r2SCAN+rVV10 gives Sn4SbTe2S (P2/m) an interband contribution to ε_2 at 3 eV of 15 and an interband contribution to ε_2 at 5 eV of 3.4.
r2SCAN+U predicts that Nb3TiBa4O12 (Im-3m) has an interband contribution to ε_2 at 3 eV of 0.52 and an interband contribution to ε_2 at 5 eV of 4.3.
DFT-r2SCAN gives Ti2Zr3 (C2/c) an interband contribution to ε_2 at 3 eV of 17 and an interband contribution to ε_2 at 5 eV of 7.7.
DFT-r2SCAN gives LuIrH3 (Cmcm) an interband contribution to ε_2 at 0.5 eV of 1.4, an interband contribution to ε_2 at 0.75 eV of 0.94, an interband contribution to ε_2 at 1 eV of 1.8, an interband contribution to ε_2 at 1.25 eV of 2.1, an interband contribution to ε_2 at 1.5 eV of 1.9 and an interband contribution to ε_2 at 2 eV of 2.4.
DFT-r2SCAN predicts that Ga5Ru6Ti (Cmmm) has an interband contribution to ε_2 at 3 eV of 19 and an interband contribution to ε_2 at 5 eV of 8.0.
DFT-r2SCAN predicts that Pd3PtB (Imma) has an interband contribution to ε_2 at 0.5 eV of 64, an interband contribution to ε_2 at 0.75 eV of 52, an interband contribution to ε_2 at 1 eV of 42, an interband contribution to ε_2 at 1.25 eV of 33, an interband contribution to ε_2 at 1.5 eV of 24 and an interband contribution to ε_2 at 2 eV of 16.
DFT-r2SCAN predicts that Zn4Ca3Ge2 (C2/m) has an interband contribution to ε_2 at 0.5 eV of 12, an interband contribution to ε_2 at 0.75 eV of 13, an interband contribution to ε_2 at 1 eV of 14, an interband contribution to ε_2 at 1.25 eV of 26, an interband contribution to ε_2 at 1.5 eV of 28 and an interband contribution to ε_2 at 2 eV of 19.
DFT-r2SCAN predicts that Ir3Ti3Ge2Si (P-62m) has an interband contribution to ε_2 at 3 eV of 17 and an interband contribution to ε_2 at 5 eV of 9.4.